Relaxed structures from a DFT study of La on Ca's site next to Na on Ca's site in CaF2 (Fm-3m)

They can include metastable forms and reference structures, such as a clean host or a free molecule. Learned potentials proposed many of the starting structures, and made any amorphous part.

A periodic cell (Ca38F80LaNa, charge +1, net moment 1 μB), relaxed in HSE06:
120
Lattice="-5.4676 8.2014 8.2014 -8.2014 8.2014 -5.4676 -8.2014 -5.4676 8.2014" pbc="T T T"
F -6.835 6.825 -4.123
Ca -8.257 5.551 -2.738
F -6.877 4.124 -1.365
F -4.144 4.178 -1.415
F -9.599 6.834 -1.36
F -6.843 6.83 -1.371
F -9.538 9.548 -1.4
Na -2.863 2.731 -0.128
Ca -8.257 2.74 0.046
Ca -10.946 5.452 0.001
Ca -8.193 8.184 0.01
Ca -10.928 10.93 -0.001
Ca -5.45 5.507 0.056
F -6.859 1.367 1.343
F -6.859 4.103 1.346
F -9.559 9.562 1.347
F -4.141 1.28 1.411
F -1.386 1.743 1.356
F -12.304 4.101 1.373
F -9.587 4.103 1.374
F -4.139 4.164 1.406
F -12.295 6.825 1.363
F -9.56 6.822 1.359
F -6.83 6.844 1.381
F -12.299 9.57 1.383
F -12.295 12.308 1.379
Ca -8.195 0.003 2.741
Ca -10.944 2.744 2.744
Ca -5.448 2.73 2.697
Ca -13.671 5.461 2.738
Ca -8.199 5.466 2.738
Ca -10.933 8.153 2.684
Ca -13.709 10.949 2.679
Ca -2.819 0.001 2.785
F -6.851 -1.375 4.115
F -4.123 -1.372 4.112
F -12.299 1.36 4.101
F -9.559 1.383 4.1
F -6.824 1.367 4.083
F -4.094 1.371 4.137
F -15.072 4.086 4.131
F -12.32 4.104 4.109
F -9.575 4.115 4.098
F -6.827 4.103 4.081
F -4.094 4.083 4.133
F -12.326 6.844 4.099
F -9.575 6.849 4.101
F -6.832 6.828 4.11
F -15.088 6.852 4.132
F -15.029 9.605 4.076
F -12.323 9.556 4.084
F -9.563 9.567 4.056
F -12.328 12.322 4.082
F -15.03 12.388 4.093
F -15.034 15.272 4.114
Ca -8.197 2.753 5.438
Ca -8.238 -2.731 5.494
Ca -10.878 0.042 5.481
Ca -5.476 -0.006 5.459
Ca -13.651 2.718 5.473
Ca -10.931 5.473 5.473
Ca -5.471 5.45 5.459
Ca -13.705 8.172 5.469
Ca -8.152 8.163 5.486
Ca -16.403 10.91 5.468
La -10.933 10.945 5.47
Ca -16.272 5.451 5.609
F -6.808 -4.089 6.842
F -6.802 -1.373 6.847
F -9.53 -1.295 6.8
F -12.292 1.381 6.845
F -9.544 1.415 6.837
F -6.83 1.363 6.808
F -12.28 4.104 6.841
F -9.56 4.117 6.834
F -6.839 4.084 6.82
F -17.74 6.843 6.797
F -9.553 6.826 6.849
F -12.288 6.85 6.837
F -9.619 9.5 6.789
F -17.784 9.574 6.828
F -15.045 9.558 6.827
F -12.345 9.569 6.841
F -17.766 12.297 6.831
F -15.043 12.296 6.822
F -14.983 4.08 6.878
F -14.993 6.835 6.876
F -6.814 6.782 6.854
Ca -8.161 -0.003 8.12
Ca -10.927 2.722 8.199
Ca -13.615 5.463 8.231
Ca -8.214 5.462 8.194
Ca -16.405 8.217 8.206
Ca -19.132 10.951 8.189
Ca -10.915 8.159 8.257
F -17.762 6.838 9.545
F -20.496 9.58 9.545
F -9.586 -1.781 9.555
F -9.56 1.117 9.569
F -12.291 1.409 9.589
F -9.555 3.992 9.569
F -15.019 4.102 9.563
F -12.284 4.106 9.581
F -9.556 6.748 9.594
F -15.017 6.841 9.558
F -12.283 6.829 9.593
F -17.772 9.58 9.56
F -15.058 9.572 9.577
Ca -16.35 5.472 10.879
Ca -19.13 8.249 10.883
Ca -11.009 -0.008 10.981
Ca -13.67 2.747 10.951
Ca -10.946 5.439 10.961
F -12.315 1.358 12.309
F -15.057 4.106 12.286
F -12.315 4.093 12.318
F -17.764 6.848 12.254
F -15.056 6.841 12.283
F -15.001 4.03 15.001
Ca -13.629 2.745 16.327

A periodic cell (Ca38F80LaNa), relaxed in HSE06:
120
Lattice="-5.4676 8.2014 8.2014 -8.2014 8.2014 -5.4676 -8.2014 -5.4676 8.2014" pbc="T T T"
F -6.831 6.824 -4.1
F -6.821 4.101 -1.401
F -4.116 4.106 -1.406
F -9.573 6.826 -1.358
F -6.85 6.844 -1.369
F -9.536 9.566 -1.384
Ca -8.175 2.731 0.027
La -2.765 2.732 0.028
Ca -10.937 5.455 0.011
Ca -5.527 5.499 0.023
Ca -8.214 8.207 0.01
Ca -10.962 10.935 -0.033
F -6.876 1.308 1.31
F -4.069 1.283 1.332
F -6.882 4.157 1.308
F -4.072 4.175 1.333
F -1.335 1.357 1.38
F -12.326 4.105 1.37
F -9.597 4.095 1.37
F -12.312 6.835 1.366
F -9.573 6.831 1.364
F -6.843 6.873 1.367
F -12.305 9.573 1.378
F -9.571 9.571 1.359
F -12.305 12.3 1.376
Ca -8.177 0.033 2.731
Ca -10.946 2.744 2.725
Ca -8.188 5.433 2.726
Ca -13.672 5.477 2.731
Ca -10.941 8.196 2.713
Ca -13.67 10.946 2.723
Ca -13.629 16.35 2.73
Ca -2.759 -0.038 2.789
Na -5.545 2.732 2.806
F -6.821 -1.388 4.087
F -4.103 -1.409 4.106
F -4.046 1.308 4.136
F -12.319 1.373 4.092
F -9.6 1.383 4.089
F -15.042 4.096 4.104
F -12.324 4.105 4.102
F -9.603 4.099 4.097
F -6.894 4.152 4.15
F -4.047 4.156 4.137
F -15.035 6.84 4.105
F -12.304 6.836 4.102
F -9.573 6.826 4.091
F -6.832 6.853 4.082
F -15.027 9.576 4.114
F -12.309 9.566 4.085
F -9.57 9.566 4.091
F -15.038 12.307 4.113
F -12.31 12.306 4.085
F -15.035 15.045 4.1
F -6.895 1.317 4.158
Ca -5.465 0.031 5.439
Ca -10.936 0.05 5.416
Ca -8.183 2.745 5.441
Ca -5.472 5.434 5.436
Ca -8.205 8.151 5.413
Ca -10.984 10.934 5.407
Ca -13.667 2.732 5.471
Ca -16.345 5.468 5.52
Ca -10.937 5.458 5.463
Ca -13.66 8.204 5.473
Ca -16.392 10.933 5.482
Ca -13.678 13.664 5.473
F -6.853 -4.1 6.835
F -9.563 -1.355 6.828
F -6.85 -1.359 6.832
F -12.307 1.352 6.832
F -9.567 1.356 6.83
F -15.015 4.098 6.848
F -12.297 4.088 6.836
F -9.569 4.101 6.836
F -17.733 6.835 6.821
F -15.011 6.831 6.846
F -12.304 6.82 6.836
F -9.57 6.843 6.83
F -6.835 6.843 6.825
F -17.768 9.569 6.847
F -15.027 9.561 6.838
F -12.284 9.565 6.803
F -9.583 9.56 6.795
F -17.765 12.283 6.839
F -15.028 12.299 6.842
F -6.828 1.382 6.859
F -6.834 4.107 6.858
Ca -8.154 0.052 8.202
Ca -10.93 2.725 8.201
Ca -13.66 5.459 8.218
Ca -8.203 5.462 8.198
Ca -16.392 8.205 8.212
Ca -10.988 8.164 8.224
Ca -19.136 10.935 8.206
F -9.534 -1.364 9.583
F -9.564 1.349 9.574
F -12.308 1.382 9.573
F -15.038 4.115 9.575
F -12.297 4.09 9.568
F -9.562 4.078 9.569
F -17.769 6.836 9.559
F -15.031 6.84 9.575
F -12.301 6.797 9.575
F -9.571 6.804 9.572
F -20.501 9.561 9.566
F -17.78 9.57 9.568
F -15.058 9.575 9.572
Ca -13.671 2.743 10.932
Ca -10.924 5.447 10.933
Ca -16.404 5.477 10.924
Ca -19.138 8.193 10.915
Ca -10.957 0.031 10.992
F -12.308 1.402 12.308
F -15.036 4.114 12.311
F -12.296 4.102 12.3
F -17.772 6.839 12.294
F -15.034 6.846 12.314
Ca -13.625 5.479 13.621
F -15.03 4.089 15.025

A periodic cell (Ca38F80LaNa, charge -1, net moment 1 μB), relaxed in HSE06:
120
Lattice="-5.4676 8.2014 8.2014 -8.2014 8.2014 -5.4676 -8.2014 -5.4676 8.2014" pbc="T T T"
F -6.835 6.833 -4.102
Ca -8.211 5.464 -2.72
F -6.836 4.106 -1.398
F -4.13 4.092 -1.421
F -9.573 6.836 -1.357
F -6.84 6.84 -1.367
F -9.52 9.58 -1.343
La -2.767 2.587 0.032
Ca -8.184 2.729 0.024
Ca -10.934 5.466 0.003
Ca -5.496 5.465 0.025
Ca -8.209 8.206 0.001
Ca -10.952 10.926 -0.024
F -6.929 1.295 1.289
F -6.895 4.157 1.31
F -4.081 4.163 1.341
F -12.308 4.102 1.366
F -9.598 4.1 1.374
F -12.298 6.834 1.369
F -9.565 6.832 1.366
F -6.835 6.865 1.364
F -12.307 9.573 1.403
F -9.568 9.567 1.366
F -12.307 12.296 1.382
F -4.232 1.388 1.498
F -1.233 1.393 1.498
Ca -8.175 0.034 2.724
Ca -2.765 -0.01 2.719
Ca -10.944 2.74 2.731
Ca -8.184 5.446 2.734
Ca -13.668 5.466 2.729
Ca -10.928 8.198 2.728
Ca -13.687 10.94 2.726
Na -5.543 2.751 2.803
F -6.813 -1.378 4.08
F -4.101 -1.414 4.105
F -12.315 1.367 4.096
F -9.599 1.377 4.098
F -15.006 4.101 4.1
F -12.307 4.098 4.099
F -9.595 4.096 4.097
F -4.04 4.142 4.147
F -15.015 6.84 4.108
F -12.297 6.834 4.103
F -9.567 6.831 4.096
F -6.835 6.86 4.086
F -15.038 9.563 4.115
F -12.317 9.566 4.086
F -9.57 9.573 4.069
F -15.047 12.29 4.116
F -12.326 12.316 4.079
F -15.005 14.991 4.136
F -6.888 1.32 4.157
F -4.016 1.287 4.191
F -6.894 4.151 4.152
Ca -10.936 0.017 5.443
Ca -5.451 0.029 5.442
Ca -8.183 2.737 5.449
Ca -5.465 5.429 5.432
Ca -10.998 10.951 5.399
Ca -13.67 2.727 5.463
Ca -16.33 5.481 5.532
Ca -10.935 5.455 5.462
Ca -13.654 8.209 5.481
Ca -8.203 8.168 5.496
Ca -16.404 10.928 5.474
F -9.703 9.594 6.701
F -6.813 -4.097 6.834
F -9.546 -1.368 6.811
F -6.829 -1.362 6.83
F -9.568 1.349 6.833
F -12.303 1.353 6.83
F -14.997 4.1 6.846
F -12.292 4.089 6.833
F -9.566 4.084 6.836
F -17.728 6.84 6.836
F -12.299 6.831 6.839
F -9.602 6.788 6.801
F -6.8 6.784 6.79
F -17.781 9.563 6.842
F -15.052 9.565 6.839
F -12.331 9.582 6.799
F -17.769 12.278 6.841
F -15.039 12.301 6.842
F -6.835 1.366 6.861
F -6.838 4.088 6.86
F -15.001 6.845 6.858
Ca -8.179 0.012 8.203
Ca -10.927 2.722 8.199
Ca -13.645 5.471 8.218
Ca -8.202 5.507 8.198
Ca -16.403 8.208 8.213
Ca -10.916 8.193 8.235
Ca -5.512 8.168 8.197
Ca -19.147 10.93 8.208
F -9.516 -1.381 9.597
F -9.568 1.345 9.57
F -12.306 1.384 9.569
F -15.035 4.117 9.555
F -12.299 4.087 9.565
F -9.567 4.073 9.567
F -17.772 6.84 9.563
F -15.033 6.842 9.57
F -12.298 6.796 9.576
F -9.599 6.777 9.602
F -20.507 9.566 9.565
F -17.789 9.571 9.569
F -15.083 9.577 9.577
Ca -13.681 2.738 10.932
Ca -10.927 5.444 10.935
Ca -16.404 5.47 10.925
Ca -19.152 8.206 10.916
Ca -10.959 -0.006 10.961
F -12.309 1.39 12.297
F -15.036 4.12 12.268
F -12.295 4.096 12.294
F -17.779 6.845 12.28
F -15.034 6.849 12.297
Ca -13.615 5.493 13.609
F -14.915 4.135 14.906

A periodic cell (Ca38F80LaNa, charge +1, net moment 1 μB), relaxed in DD-r2SCAN (45.6% exact exchange):
120
Lattice="-5.4035 8.1053 8.1053 -8.1053 8.1053 -5.4035 -8.1053 -5.4035 8.1053" pbc="T T T"
F -6.761 6.755 -4.077
Ca -8.166 5.486 -2.711
F -4.091 4.137 -1.393
F -6.764 6.751 -1.359
F -9.43 9.442 -1.388
F -6.806 4.085 -1.345
F -9.49 6.764 -1.35
Na -2.834 2.7 -0.131
Ca -8.164 2.711 0.042
Ca -10.822 5.393 -0.004
Ca -8.1 8.091 0.007
Ca -10.803 10.806 -0.007
Ca -5.389 5.446 0.051
F -6.778 1.354 1.326
F -1.376 1.739 1.333
F -6.777 4.059 1.328
F -12.159 6.747 1.343
F -9.453 6.744 1.337
F -9.451 9.454 1.328
F -4.085 1.284 1.379
F -12.165 4.057 1.354
F -9.478 4.059 1.355
F -4.082 4.112 1.376
F -6.755 6.767 1.363
F -12.158 9.46 1.359
F -12.154 12.164 1.356
Ca -10.809 8.06 2.648
Ca -13.553 10.821 2.644
Ca -8.102 0.007 2.706
Ca -2.783 0.011 2.741
Ca -10.819 2.716 2.709
Ca -5.386 2.703 2.662
Ca -13.517 5.4 2.703
Ca -8.106 5.404 2.702
F -12.16 1.347 4.05
F -9.45 1.371 4.048
F -6.747 1.356 4.033
F -9.466 4.069 4.048
F -6.749 4.057 4.03
F -12.184 6.766 4.048
F -9.466 6.771 4.049
F -12.188 9.442 4.024
F -9.448 9.45 3.999
F -14.857 9.481 4.025
F -14.858 12.224 4.043
F -12.192 12.191 4.024
F -6.773 -1.354 4.064
F -4.074 -1.352 4.059
F -4.051 1.359 4.08
F -14.9 4.042 4.081
F -4.049 4.04 4.077
F -12.179 4.059 4.058
F -14.918 6.767 4.08
F -6.753 6.75 4.057
F -14.866 15.069 4.057
Ca -8.145 -2.695 5.427
Ca -10.755 0.045 5.414
Ca -5.415 -0.002 5.391
Ca -13.494 2.69 5.407
Ca -8.103 2.724 5.373
Ca -10.806 5.41 5.406
Ca -5.409 5.392 5.392
Ca -13.548 8.078 5.401
Ca -8.061 8.07 5.418
Ca -16.217 10.785 5.396
La -10.807 10.82 5.404
Ca -16.084 5.389 5.541
F -9.433 -1.286 6.729
F -6.755 1.352 6.725
F -6.763 4.047 6.738
F -17.534 6.764 6.711
F -9.502 9.385 6.713
F -17.579 9.459 6.744
F -14.871 9.453 6.743
F -17.56 12.152 6.747
F -14.87 12.159 6.738
F -6.736 -4.038 6.758
F -6.731 -1.354 6.762
F -12.15 1.369 6.762
F -9.433 1.395 6.754
F -14.809 4.032 6.798
F -12.139 4.058 6.758
F -9.451 4.067 6.753
F -9.446 6.746 6.764
F -6.737 6.714 6.768
F -14.82 6.76 6.796
F -12.148 6.772 6.753
F -12.207 9.452 6.765
Ca -8.074 -0.003 8.027
Ca -10.798 2.694 8.104
Ca -13.459 5.401 8.132
Ca -8.117 5.405 8.099
Ca -16.215 8.124 8.107
Ca -18.913 10.825 8.09
Ca -10.791 8.067 8.156
F -9.481 -1.773 9.436
F -14.846 4.056 9.448
F -17.558 6.762 9.43
F -14.844 6.765 9.443
F -20.262 9.472 9.43
F -17.566 9.473 9.443
F -9.451 1.137 9.454
F -12.149 1.391 9.475
F -9.447 3.973 9.455
F -12.142 4.056 9.467
F -9.449 6.688 9.48
F -12.143 6.751 9.478
F -14.884 9.462 9.463
Ca -16.162 5.411 10.749
Ca -10.878 -0.007 10.844
Ca -13.512 2.717 10.82
Ca -10.819 5.381 10.829
Ca -18.911 8.157 10.751
F -14.882 4.06 12.143
F -17.551 6.778 12.102
F -14.88 6.764 12.14
F -12.171 1.347 12.162
F -12.175 4.052 12.172
F -14.84 3.997 14.832
Ca -13.48 2.721 16.139

A periodic cell (Ca38F80LaNa), relaxed in DD-r2SCAN (45.6% exact exchange):
120
Lattice="-5.4035 8.1053 8.1053 -8.1053 8.1053 -5.4035 -8.1053 -5.4035 8.1053" pbc="T T T"
F -6.749 6.744 -4.051
Ca -8.113 5.4 -2.697
F -6.742 4.053 -1.383
F -4.075 4.067 -1.394
F -6.769 6.765 -1.354
F -9.427 9.455 -1.366
F -9.459 6.746 -1.341
Ca -8.079 2.7 0.026
La -2.736 2.701 0.032
Ca -10.808 5.392 0.011
Ca -5.461 5.437 0.022
Ca -8.117 8.112 0.009
Ca -10.833 10.808 -0.032
F -6.789 1.299 1.298
F -4.032 1.263 1.327
F -6.795 4.103 1.297
F -4.034 4.133 1.329
F -12.167 6.756 1.348
F -9.459 6.751 1.348
F -9.459 9.461 1.343
F -1.313 1.335 1.371
F -9.481 4.047 1.352
F -12.179 4.057 1.353
F -6.764 6.792 1.352
F -12.16 9.461 1.361
F -12.159 12.157 1.359
Ca -8.08 0.033 2.699
Ca -10.816 2.712 2.693
Ca -13.51 5.413 2.698
Ca -8.09 5.37 2.694
Ca -10.812 8.101 2.682
Ca -13.51 10.819 2.69
Ca -13.469 16.16 2.698
Ca -2.726 -0.037 2.756
Na -5.482 2.701 2.776
F -6.741 -1.369 4.039
F -12.174 1.358 4.043
F -9.483 1.367 4.04
F -9.488 4.052 4.049
F -9.461 6.745 4.041
F -6.75 6.77 4.034
F -12.165 9.453 4.035
F -9.457 9.455 4.043
F -12.166 12.164 4.037
F -4.055 -1.39 4.059
F -6.808 1.308 4.104
F -4.003 1.3 4.083
F -14.864 4.049 4.054
F -12.177 4.057 4.053
F -6.807 4.098 4.096
F -4.003 4.102 4.083
F -14.859 6.76 4.056
F -12.159 6.757 4.053
F -14.85 9.466 4.064
F -14.861 12.163 4.063
F -14.859 14.869 4.052
Ca -8.108 8.056 5.35
Ca -10.855 10.807 5.344
Ca -5.401 0.031 5.375
Ca -10.807 0.05 5.353
Ca -13.506 2.7 5.407
Ca -8.086 2.713 5.376
Ca -10.808 5.395 5.398
Ca -5.407 5.372 5.372
Ca -13.5 8.109 5.408
Ca -16.2 10.807 5.417
Ca -16.154 5.405 5.455
F -9.447 -1.332 6.743
F -9.454 1.342 6.75
F -17.527 6.756 6.742
F -6.754 6.762 6.745
F -9.477 9.441 6.711
F -12.141 9.454 6.725
F -6.771 -4.05 6.755
F -6.768 -1.342 6.752
F -12.161 1.338 6.752
F -6.747 1.367 6.775
F -14.839 4.049 6.768
F -12.153 4.042 6.756
F -9.457 4.053 6.754
F -6.754 4.059 6.774
F -12.161 6.74 6.754
F -14.836 6.754 6.767
F -9.457 6.763 6.751
F -17.558 9.46 6.767
F -14.849 9.451 6.758
F -17.557 12.142 6.759
F -14.852 12.155 6.761
Ca -8.058 0.052 8.105
Ca -10.801 2.696 8.104
Ca -13.5 5.396 8.121
Ca -8.106 5.398 8.101
Ca -16.2 8.11 8.115
Ca -10.859 8.068 8.127
Ca -18.911 10.809 8.11
F -17.56 6.756 9.447
F -9.417 -1.339 9.477
F -9.452 1.336 9.461
F -12.162 1.369 9.46
F -12.152 4.043 9.455
F -9.449 4.033 9.456
F -14.862 4.066 9.462
F -12.158 6.718 9.463
F -9.457 6.725 9.459
F -14.854 6.76 9.462
F -20.26 9.448 9.451
F -17.57 9.459 9.455
F -14.879 9.463 9.459
Ca -13.511 2.711 10.804
Ca -16.211 5.413 10.795
Ca -10.796 5.385 10.805
Ca -18.912 8.098 10.787
Ca -10.828 0.033 10.863
F -12.164 1.387 12.165
F -14.861 4.066 12.167
F -12.152 4.054 12.155
F -17.563 6.759 12.151
F -14.858 6.765 12.168
Ca -13.466 5.415 13.462
F -14.849 4.037 14.844

A periodic cell (Ca38F80LaNa, charge -1, net moment 1 μB), relaxed in DD-r2SCAN (45.6% exact exchange):
120
Lattice="-5.4035 8.1053 8.1053 -8.1053 8.1053 -5.4035 -8.1053 -5.4035 8.1053" pbc="T T T"
F -6.755 6.757 -4.053
Ca -8.117 5.406 -2.691
F -4.093 4.049 -1.411
F -6.762 4.06 -1.381
F -6.759 6.761 -1.351
F -9.461 6.76 -1.343
F -9.411 9.471 -1.325
La -2.738 2.554 0.035
Ca -8.093 2.702 0.022
Ca -10.806 5.405 0.002
Ca -5.431 5.399 0.025
Ca -8.111 8.111 0.002
Ca -10.823 10.803 -0.019
F -6.849 1.287 1.274
F -12.163 4.056 1.349
F -6.814 4.104 1.298
F -4.055 4.112 1.348
F -9.452 6.754 1.35
F -6.755 6.785 1.349
F -9.454 9.459 1.349
F -9.486 4.055 1.356
F -12.152 6.757 1.351
F -12.162 9.464 1.387
F -12.163 12.157 1.367
F -4.204 1.362 1.503
F -1.203 1.361 1.491
Ca -8.08 0.036 2.692
Ca -2.733 -0.002 2.693
Ca -10.815 2.71 2.7
Ca -13.503 5.407 2.697
Ca -8.087 5.383 2.701
Ca -10.8 8.105 2.694
Ca -13.526 10.814 2.694
Na -5.479 2.724 2.772
F -6.731 -1.357 4.031
F -12.17 1.353 4.049
F -9.48 4.051 4.049
F -9.454 6.753 4.047
F -6.754 6.78 4.04
F -12.175 9.455 4.036
F -9.456 9.465 4.017
F -12.184 12.177 4.03
F -4.052 -1.391 4.055
F -6.802 1.312 4.103
F -3.972 1.282 4.144
F -9.484 1.362 4.05
F -14.824 4.056 4.052
F -12.16 4.053 4.053
F -6.808 4.101 4.099
F -3.997 4.094 4.101
F -14.836 6.762 4.06
F -12.151 6.757 4.055
F -14.862 9.455 4.065
F -14.871 12.15 4.065
F -14.836 14.824 4.08
Ca -10.87 10.826 5.335
Ca -10.808 0.015 5.381
Ca -5.389 0.032 5.378
Ca -13.507 2.697 5.402
Ca -8.087 2.706 5.383
Ca -10.805 5.397 5.4
Ca -5.402 5.371 5.371
Ca -13.495 8.115 5.415
Ca -8.107 8.079 5.421
Ca -16.213 10.802 5.41
Ca -16.137 5.419 5.469
F -9.599 9.466 6.608
F -9.425 -1.351 6.722
F -9.483 6.717 6.728
F -6.727 6.713 6.719
F -12.188 9.473 6.722
F -6.731 -4.046 6.755
F -6.745 -1.343 6.75
F -12.158 1.339 6.752
F -9.455 1.336 6.753
F -6.756 1.352 6.778
F -12.147 4.045 6.754
F -9.454 4.039 6.756
F -6.759 4.045 6.777
F -14.82 4.052 6.769
F -17.522 6.763 6.76
F -14.824 6.769 6.779
F -12.152 6.754 6.759
F -17.572 9.455 6.761
F -14.875 9.456 6.758
F -17.561 12.139 6.76
F -14.866 12.16 6.759
Ca -8.084 0.011 8.106
Ca -10.799 2.69 8.103
Ca -13.484 5.409 8.121
Ca -8.106 5.436 8.102
Ca -16.21 8.115 8.116
Ca -10.794 8.105 8.138
Ca -5.435 8.079 8.102
Ca -18.921 10.805 8.11
F -14.857 4.069 9.444
F -9.396 -1.359 9.497
F -9.456 1.331 9.458
F -12.16 1.368 9.456
F -12.152 4.042 9.453
F -9.453 4.029 9.454
F -12.152 6.722 9.463
F -9.48 6.703 9.483
F -17.563 6.764 9.453
F -14.855 6.764 9.457
F -20.268 9.457 9.453
F -17.58 9.463 9.458
F -14.906 9.467 9.464
Ca -10.832 -0.008 10.832
Ca -13.517 2.707 10.803
Ca -16.21 5.41 10.795
Ca -10.797 5.386 10.805
Ca -18.926 8.112 10.79
F -12.149 4.05 12.147
F -14.86 4.072 12.124
F -17.571 6.766 12.135
F -14.857 6.77 12.149
F -12.164 1.376 12.155
Ca -13.454 5.429 13.45
F -14.731 4.07 14.724

A periodic cell (Ca38F80LaNa, charge +1, net moment 1 μB), relaxed in r2SCAN:
120
Lattice="-5.4383 8.1575 8.1575 -8.1575 8.1575 -5.4383 -8.1575 -5.4383 8.1575" pbc="T T T"
F -6.805 6.798 -4.104
Ca -8.216 5.525 -2.726
F -6.85 4.114 -1.352
F -4.115 4.162 -1.398
F -9.551 6.806 -1.359
F -6.808 6.798 -1.367
F -9.494 9.504 -1.393
Na -2.838 2.721 -0.117
Ca -8.217 2.728 0.044
Ca -10.891 5.428 -0.004
Ca -8.153 8.145 0.006
Ca -10.874 10.875 -0.002
Ca -5.424 5.48 0.053
F -6.824 1.362 1.336
F -1.381 1.701 1.346
F -6.824 4.085 1.339
F -9.513 6.788 1.346
F -9.512 9.514 1.338
F -4.116 1.291 1.391
F -12.242 4.082 1.361
F -9.539 4.085 1.364
F -4.114 4.134 1.387
F -12.235 6.792 1.351
F -6.798 6.811 1.371
F -12.237 9.522 1.37
F -12.234 12.244 1.367
Ca -8.154 0.006 2.723
Ca -10.889 2.733 2.726
Ca -5.424 2.719 2.68
Ca -13.6 5.435 2.719
Ca -8.159 5.44 2.72
Ca -10.877 8.113 2.666
Ca -13.641 10.892 2.663
Ca -2.805 0.016 2.762
F -9.506 9.51 4.027
F -6.816 -1.364 4.087
F -4.102 -1.36 4.084
F -12.239 1.356 4.075
F -9.512 1.378 4.074
F -6.792 1.363 4.06
F -4.08 1.37 4.109
F -14.991 4.07 4.103
F -12.256 4.085 4.083
F -9.527 4.094 4.074
F -6.794 4.083 4.057
F -4.078 4.063 4.106
F -15.005 6.812 4.102
F -12.26 6.81 4.074
F -9.526 6.814 4.075
F -6.796 6.794 4.084
F -14.954 9.549 4.052
F -12.266 9.502 4.052
F -14.955 12.317 4.07
F -12.271 12.27 4.052
F -14.96 15.189 4.085
Ca -10.824 0.044 5.449
Ca -5.45 -0.002 5.426
Ca -13.583 2.709 5.44
Ca -8.156 2.74 5.407
Ca -10.876 5.446 5.439
Ca -5.445 5.426 5.428
Ca -13.635 8.13 5.435
Ca -16.318 10.855 5.434
La -10.874 10.889 5.441
Ca -8.197 -2.713 5.458
Ca -8.112 8.123 5.453
Ca -16.197 5.426 5.567
F -6.776 -4.062 6.797
F -6.772 -1.365 6.803
F -9.492 -1.297 6.766
F -12.23 1.376 6.804
F -9.495 1.404 6.799
F -6.799 1.358 6.77
F -14.908 4.061 6.836
F -12.218 4.083 6.8
F -9.514 4.094 6.795
F -6.808 4.07 6.782
F -17.651 6.806 6.763
F -14.919 6.803 6.834
F -12.227 6.815 6.796
F -9.507 6.791 6.807
F -6.781 6.755 6.814
F -9.559 9.448 6.76
F -17.691 9.522 6.785
F -14.966 9.513 6.788
F -12.285 9.511 6.811
F -17.672 12.233 6.79
F -14.965 12.236 6.781
Ca -8.125 -0.01 8.077
Ca -8.173 5.438 8.147
Ca -19.033 10.893 8.14
Ca -10.872 2.71 8.152
Ca -13.548 5.437 8.18
Ca -10.861 8.119 8.209
Ca -16.321 8.175 8.158
F -9.535 -1.716 9.503
F -9.512 1.126 9.514
F -12.226 1.399 9.535
F -9.508 3.984 9.514
F -14.941 4.082 9.507
F -12.221 4.082 9.524
F -9.508 6.725 9.54
F -17.672 6.805 9.494
F -14.94 6.808 9.501
F -12.221 6.794 9.538
F -20.392 9.534 9.49
F -17.68 9.534 9.503
F -14.981 9.522 9.524
Ca -16.265 5.446 10.817
Ca -19.033 8.21 10.821
Ca -10.95 -0.015 10.915
Ca -13.599 2.733 10.888
Ca -10.889 5.414 10.897
F -12.249 1.352 12.239
F -14.976 4.086 12.218
F -12.252 4.075 12.247
F -17.662 6.823 12.181
F -14.975 6.807 12.215
F -14.932 4.024 14.923
Ca -13.563 2.744 16.238
